First-principles data

Calculations on the gas-phase dissociative electron attachment e⁻ + GaMe(OtBu) → Ga(OtBu) + CH3⁻ with PBE0-D3(BJ)//ωB97X-D3(BJ) (remark: not checked against measurements) yield a thermochemical threshold energy at 0 K of 1.02 eV. Calculations on the reactant complex of the gas-phase reaction Al(CH3)3 + SiCl(OSiH3)3 → Al(CH3)2Cl + Si(CH3)(OSiH3)3 (singlet; second reactant: a molecular model of a chloride; surface modeled: silica) with PBE0-D3(BJ)//ωB97X-D3(BJ) (remark: not checked against measurements) yield an enthalpy at 298 K relative to the separated reactants of -51.9 kJ/mol. Calculations on the O primary knock-on atom (PKA) in silicon(IV) oxide (α-quartz structure, PKA coordinated by 2 Si, 180-atom supercell, T = 0 K, recoil directed away from a bonded neighbor ~3° off that bond axis, 43° from the direction to a bonded atom and 109° from the c axis, impact parameter 1.1 Å to the Si atom 1.2 Å ahead, single trajectory at a PKA energy of 18.8 eV) with r2SCAN molecular dynamics yield a potential energy over the perfect crystal's (at 29.12 fs) of 13.92 eV, a potential energy over the perfect crystal's (at 41.32 fs) of 15.38 eV, a potential energy over the perfect crystal's (at 62.85 fs) of 13.11 eV, a potential energy over the perfect crystal's (at 94.82 fs) of 13.76 eV, a potential energy over the perfect crystal's (at 141.58 fs) of 13.34 eV and a potential energy over the perfect crystal's (at 211.02 fs) of 12.37 eV. With binary-encounter-Bethe (BEB) theory on Hartree-Fock orbitals with an ωB97M-V threshold, we obtain for gaseous SnMe3(SiCl3) (name: trimethyl(trichlorosilyl)tin) (remark: not checked against measurements) a peak total electron-impact ionization cross section of 24.1 Å² and an electron energy at the peak of the ionization cross section of 69 eV. Calculations on Mg-doped wurtzite ZnO with Mg on 33.3% of cation sites ((0001) layer biaxially strained by -1%, one quasi-random Zn₃₂Mg₁₆O₄₈ structure, one polar domain) with DFT-LDA (remark: not checked against measurements) yield a piezoelectric constant e33 of 1.30 C/m², a piezoelectric constant e31 of -0.72 C/m², a piezoelectric constant e15 of -0.55 C/m² and a piezoelectric constant e31,f of a clamped film of -1.38 C/m². Calculations on the gas-phase dissociative electron attachment e⁻ + CH3CHFCH3 → iPr⁻ + F (parent molecule: 2-fluoropropane) with CCSD(T)//ωB97X-D3(BJ) (remark: not checked against measurements) yield a thermochemical threshold energy at 0 K of 5.12 eV. With r2SCAN-D4//ωB97X-D3(BJ), we obtain for the gas-phase dissociative ionization e⁻ + MeOH → CH3⁺ + OH + 2 e⁻ (parent molecule: methanol) a thermochemical threshold energy at 0 K of 13.76 eV. With scalar-relativistic Hartree-Fock, we obtain for a free pair of neutral sodium and aluminum atoms (lowest electronic state found, unrestricted calculation) (remark: unlike r2SCAN's) a net number of unpaired spins (0.1 Å apart) of 2. With HSE06-D3(BJ)//r2SCAN+rVV10, we obtain for the etch reaction CoCl2(s) + CH3OH(g) → CoCl(OCH3)(g) + HCl(g) of bulk solid CoCl₂ [R-3m] (remark: only r2SCAN+rVV10 has a lab check's verdict) an overall reaction energy per atom removed of 3.11 eV. Calculations on an inhibitor layer of butylamine (bound by BuNH2 → C4H11N*) on a-Si₃N₄ with an areal density of 4.3 per nm² for NH₂ and 4.3 per nm² for NH (in-plane cell area 1.16 nm², areal density of 0.9 molecules/nm²) with r2SCAN+rVV10 (remark: one patch of a glass that a learned potential made; sensitive to the site; the slab has a lower form) yield a highest occupied level of the slab (relative to vacuum) of -4.22 eV and a lowest unoccupied level of the slab (relative to vacuum) of -0.51 eV. With HISS, we obtain for a C self-interstitial in 4H-carborundum (total spin moment of 0 μB in the +2 charge state and 1 μB in the +1 charge state) a mass-weighted displacement ΔQ between the charge states (+2/+1) of 1.06 amu^½ Å and a largest displacement of an atom between the charge states (+2/+1) of 0.09 Å. Calculations on one HCl molecule in carbon-doped oxide (SiCOH) with two CH3 for every three Si (amorphous Si₂₇C₁₈O₄₅H₅₄ model) (at the migration bottleneck of one glass model, centred 1.96 Å from the nearest atom before gas insertion, tightest contact 1.91 Å from guest H to host O) with transition-state theory on r2SCAN+rVV10 (remark: not checked against measurements; the glass is a bond-switching model; a lower path may be missing; uncertain by an order of magnitude or more; a real film may be far more permeable) yield a log10 of the permeability in mol/(m s Pa) (that cell's, dilute gas, 200 °C) of -13.8 and a log10 of the permeability in mol/(m s Pa) (that cell's, dilute gas, 400 °C) of -14.1. Calculations on an O vacancy near the interface of HfO₂/SiO₂ on Si(001) (3.5 Å deep in amorphous HfO₂ from its first interface with SiO₂, interface 2, site bonded to 3 Hf) with HSE06 hybrid DFT (remark: one site in one model; one charge is only metastable; the glass itself may hold the carrier; the defect moves or rebonds away from this site; a lower structure may be missing; this method missed its lab check; includes rebonding) yield a mass-weighted displacement ΔQ between the charge states (+2/0) of 18.1 amu^½ Å. With LAK on r2SCAN geometries, we obtain for an O atom (bonded to 2 In and 2 Zn at 2.03 to 2.22 Å) in InGaZnO₄ in the amorphous state (sample 5, generated by quenching, no defect introduced) (remark: such values missed their lab check; a learned potential made the glass) a quadrupole coupling C_Q of ¹⁷O of 2.04 MHz. With PBEsol ΔSCF on r2SCAN geometries, we obtain for a C–As defect pair (Cᵢ–As_C) in carbon [#227] (charge -1, atom: As with 5 C at 1.79 to 1.99 Å, part of the defect) (remark: such values missed their lab check) a core-level As 3d binding-energy shift (relative to As on C's site at charge +1) of -3.08 eV. With transition-state theory on r2SCAN+rVV10, we obtain for the reaction RuO4 → RuO3* + O* at a full inhibitor layer of 1,2,4-triazole (bound by triazole → C2H2N3* + ½ H2; 5.4 per nm²), less one molecule per cell, on bare Cu(111) (1.48 nm² cell, gas at 10 Pa) (remark: not checked against measurements; an unconfirmed saddle; the inhibitors move aside, over an unknown barrier; the product can fall back, so it assumes a further step that takes 1 s; with estimated vibrations) a log10 of the net rate per site in s⁻¹, ignoring competing reactions (150 °C) of -6.3, a log10 of the net rate per site in s⁻¹, ignoring competing reactions (250 °C) of -4.9 and a log10 of the net rate per site in s⁻¹, ignoring competing reactions (350 °C) of -4.0. Calculations on an In atom (bonded to 3 As at 2.67 to 2.72 Å and 1 In at 3.08 Å; 2.2 Å from the defect's centre; 6.1 Å into the In0.5Ga0.5As from the interface) at an As vacancy (charge +1; 4.8 Å into the In0.5Ga0.5As from the interface) in a stack of Al₂O₃ on the cation-terminated (001) face of In₀.₅Ga₀.₅As with r2SCAN ΔSCF on HSE06 geometries (remark: atoms' shifts narrowly missed their lab check; one small model of the interface; the alloy is an ordered stand-in) yield a core-level In 3d binding-energy shift (relative to the same atom without the defect) of 0.17 eV. Calculations on an M-phase (P21/c) ZrO₂ (010) film with 4 layers of metal ions and vacuum on both sides (clean slab) with one-shot HSE06 on r2SCAN+rVV10 orbitals and geometries (remark: not checked against measurements; the film left that phase as it relaxed, and what it became depends on the search; the k-mesh can miss a band edge) yield an ionisation energy (mean of both faces) of 9.08 eV, an electron affinity (mean of both faces) of 3.58 eV and a calculated band gap (counting any surface states) of 5.5 eV. With DFT-LDA, we obtain for Si-substituted Pca2₁ ZrO₂, 6.25% of cation sites (Zr₃₀Si₂O₆₄ SQS (one configuration), (111) film strained biaxially by +1%, collective polarization reversal, anions crossing the cation planes, Pbcm-mediated) (remark: not checked against measurements; the polar phase is strongly distorted) a switching barrier of 179.0 meV per formula unit, an energy of the reversed state relative to the start, with the dopants left in place of 3.4 meV per formula unit and a spontaneous polarization (half the charge switched along c) of 79.9 μC/cm². With r2SCAN ΔSCF, we obtain for a H–vacancy defect pair (Hᵢ–Vac_As) in gallium monoarsenide (charge 0, atom: Ga with 3 As at 2.40 to 2.41 Å, 2.9 Å from the defect) (remark: such values missed their lab check, which had only other elements; one k-point can split like atoms by about 0.3 eV) a core-level Ga 2p binding-energy shift (relative to the perfect crystal) of 0.46 eV, an initial-state part of the Ga 2p shift (relative to the perfect crystal) of 0.60 eV and a final-state (screening) part of the Ga 2p shift (relative to the perfect crystal) of -0.14 eV. With DFT (PBEsol), we obtain for polar orthorhombic (Pca21) ZrO2 with Mg on 9.38% of the cation sites and compensating vacancies on 4.69% of the O sites (stress-free, one quasi-random Zr29Mg3O61 cell) (remark: not checked against measurements; a more distorted form of the stress-free polar phase is lower) a Hill bulk modulus of 179 GPa and a Hill shear modulus of 80 GPa. With r2SCAN meta-GGA, we obtain for a Zn atom (neighbours O at 1.91, 1.91 and 2.06 Å; H at 1.64 Å; nearest metal Ga at 3.01 Å; 1.64 Å from the defect) at an O vacancy holding one H (charge -1; as H on metal; the missing O was bonded to 3 In and 1 Zn; nearest metals Ga at 1.7 Å, In at 1.7 Å, In at 2.5 Å, In at 2.9 Å and Zn at 3.2 Å) in amorphous 4:1:1 indium-gallium-zinc oxide (remark: not checked against measurements; a learned potential made the glass; metals trap two of the electrons, and in HSE06 such forms are almost never as stable as charge +1; without the cell's charged background, about 0.2 eV higher per unit of positive charge; with the core hole its sign may differ) an initial-state Zn 1s binding-energy shift (relative to its element's mean in the defect-free film) of 0.04 eV and an initial-state Zn 1s binding-energy shift (relative to the same atom without the defect) of 0.43 eV. With ωB97X-D3(BJ), we obtain for the product complex of the gas-phase protolysis Rh(Me-amd)(CO)2 + CH3OH → Rh(CH3O)(CO)2 + HMe-amd (singlet; HMe-amd: N,N'-dimethylacetamidine, Me-amd: N,N'-dimethylacetamidinate) an entropy at 298 K and 1 bar relative to the separated reactants of -175.9 J/(mol K) and a total Hirshfeld charge on the first reactant's atoms of 0.21 e. Calculations on As substituting for O in hafnon (hafnium(IV) silicate) (Δμi = 0 for all elements, relative to the elemental phases) with HSE06 hybrid DFT (remark: not checked against measurements) yield a formation energy with Fermi level in mid gap of 9.88 eV, a most stable charge with Fermi level in mid gap of 0.00 e, a formation energy with Fermi level at valence band top (charge +3) of 0.89 eV, a formation energy with Fermi level at valence band top (charge +1) of 6.47 eV, a formation energy with Fermi level at valence band top (charge 0) of 9.88 eV and a formation energy with Fermi level at valence band top (charge -1) of 14.18 eV.